Calculated properties

ScPtB4 (Pbam)
functional: DFT-r2SCAN
reflectance (λ = 450 nm): 41 %
reflectance (λ = 550 nm): 39 %
reflectance (λ = 633 nm): 39 %
reflectance (λ = 650 nm): 40 %